We ran r2SCAN+U on Li2NiFe3F12 in P321, trigonal and found that its density is 4.03 g/cm³ and its energy above competing phases is 1 meV/atom.
When GdCo3Si2 in P6/mmm is calculated with r2SCAN meta-GGA, the density is 8.00 g/cm³, the cohesive energy is 5.14 eV/atom and the states at Fermi level is 0.38 per eV per atom.
We ran r2SCAN+U on CsVF6 in R-3, rhombohedral and found that its density is 3.64 g/cm³ and its energy above competing phases is -150 meV/atom.
When Na3RuO4 in P2/c is calculated with r2SCAN meta-GGA, the density is 4.20 g/cm³, the energy above competing phases is -68 meV/atom and the cohesive energy is 4.21 eV/atom.
When CaPr3Ga2 in P-3m1 is calculated with r2SCAN meta-GGA, the density is 5.89 g/cm³, the energy above competing phases is 44 meV/atom and the states at Fermi level is 0.88 per eV per atom.
We ran DFT (PBE) on Li3B2C6 in P6/mmm, hexagonal and found that its density is 2.22 g/cm³, its energy above competing phases is 5 meV/atom, its cohesive energy is 6.07 eV/atom and its states at Fermi level is 0.10 per eV per atom.
When EuO (Fm-3m) is measured, the density is 8122 kg/m³, or 8.122 g/cm³ (B1 (NaCl)). When rocksalt EuO is calculated with DFT (PBE), the density is 8.60 g/cm³, the cohesive energy is 5.32 eV/atom and the states at Fermi level is 0.62 per eV per atom.
When CrTiO3 in C2, monoclinic is calculated with r2SCAN+U, the density is 4.77 g/cm³ and the energy above competing phases is 32 meV/atom.
We ran r2SCAN+U on MnVO(PO4) in C2/c, monoclinic and found that its density is 4.04 g/cm³.
We ran r2SCAN meta-GGA on Co2OCl2 in Fddd, orthorhombic and found that its density is 4.28 g/cm³, its energy above competing phases is 129 meV/atom and its cohesive energy is 3.94 eV/atom.
We ran r2SCAN+rVV10 on RbSnF3 in R-3, rhombohedral and found that its density is 4.29 g/cm³, its energy above competing phases is 33 meV/atom and its cohesive energy is 4.10 eV/atom.
When SrCaSiO4 (α'L, Pna21) is measured, the density is 3.946 g/cm³ (X-ray density). We ran r2SCAN meta-GGA on SrCaSiO4 in Pnma and found that its density is 4.01 g/cm³, its energy above competing phases is 10 meV/atom and its cohesive energy is 6.15 eV/atom.
When Na2Sr2MnTe4 in P42/mmc, tetragonal is calculated with r2SCAN meta-GGA, the density is 4.39 g/cm³, the energy above competing phases is 38 meV/atom and the cohesive energy is 3.41 eV/atom.
When MgP2N4 in I-4, tetragonal is calculated with r2SCAN meta-GGA, the density is 3.13 g/cm³ and the cohesive energy is 4.80 eV/atom.
When MgMn2Co6Ge4 in P6/mmm, hexagonal is calculated with r2SCAN meta-GGA, the density is 7.42 g/cm³, the energy above competing phases is 181 meV/atom and the cohesive energy is 4.05 eV/atom.
We ran r2SCAN meta-GGA on YFeGe2 in P21/m, monoclinic and found that its density is 6.59 g/cm³, its energy above competing phases is 81 meV/atom, its cohesive energy is 4.61 eV/atom and its states at Fermi level is 0.49 per eV per atom.
We ran r2SCAN+rVV10 on Rb2PtH6 in Fm-3m, cubic and found that its density is 4.15 g/cm³, its energy above competing phases is -107 meV/atom and its cohesive energy is 2.89 eV/atom.
When Cs4BiZnCl3 in P3m1, trigonal is calculated with r2SCAN+rVV10, the density is 4.21 g/cm³, the energy above competing phases is 31 meV/atom, the cohesive energy is 2.91 eV/atom and the states at Fermi level is 0.01 per eV per atom.
When Li2LuBO4 in I-42m, tetragonal is calculated with r2SCAN meta-GGA, the density is 6.42 g/cm³, the energy above competing phases is 97 meV/atom and the cohesive energy is 5.94 eV/atom.
When ScNiGe in Pnma, orthorhombic is calculated with DFT (PBE), the density is 6.21 g/cm³, the energy above competing phases is -61 meV/atom, the cohesive energy is 5.02 eV/atom and the states at Fermi level is 0.48 per eV per atom.
When PtGeI6 in R3, rhombohedral is calculated with rev-vdW-DF2, the density is 6.04 g/cm³.
We ran r2SCAN meta-GGA on Ag2BaSiS4 in I-42m, tetragonal and found that its density is 4.58 g/cm³, its energy above competing phases is -29 meV/atom and its cohesive energy is 4.10 eV/atom.
We ran r2SCAN meta-GGA on zinc-blende GeC in F-43m and found that its density is 5.90 g/cm³ and its cohesive energy is 5.38 eV/atom.
We ran r2SCAN+rVV10 on Fr2CsYBr6 in Fm-3m and found that its density is 4.21 g/cm³ and its energy above competing phases is 75 meV/atom.
We ran r2SCAN meta-GGA on Na6Pt3H10 in I4/mmm, tetragonal and found that its density is 4.52 g/cm³, its energy above competing phases is 30 meV/atom and its cohesive energy is 2.87 eV/atom.
We ran r2SCAN+rVV10 on CsNb2O4F3 in Fmm2, orthorhombic and found that its density is 5.25 g/cm³, its energy above competing phases is 184 meV/atom and its cohesive energy is 5.80 eV/atom.
When Os2ZrSi in Fm-3m, cubic is calculated with r2SCAN meta-GGA, the density is 13.79 g/cm³ and the cohesive energy is 7.10 eV/atom.
We ran r2SCAN+D3 on BiO2 in C2/c, monoclinic and found that its density is 9.51 g/cm³ and its energy above competing phases is -9 meV/atom.
In experiments on MnTe (P63/mmc), the cohesive energy is 585 kJ/mol, or 3.03 eV per atom (heats of formation). In experiments on MnTe (α, NiAs type, P63/mmc), the density is 6.14 g/cm³ (from older lattice constants, X-ray lattice constants). We ran r2SCAN+rVV10 on wurtzite MnTe and found that its density is 4.90 g/cm³, its energy above competing phases is 34 meV/atom and its cohesive energy is 3.52 eV/atom.
When MgGa in P4/mmm, tetragonal is calculated with DFT (PBE), the density is 4.06 g/cm³, the energy above competing phases is 17 meV/atom, the cohesive energy is 2.20 eV/atom and the states at Fermi level is 0.36 per eV per atom.
When LaReSi in P4/nmm, tetragonal is calculated with DFT (PBE), the density is 9.04 g/cm³, the energy above competing phases is 102 meV/atom, the cohesive energy is 5.95 eV/atom and the states at Fermi level is 0.80 per eV per atom.
When KSrCoF6 in Cm, monoclinic is calculated with r2SCAN+U, the density is 4.19 g/cm³ and the energy above competing phases is 46 meV/atom.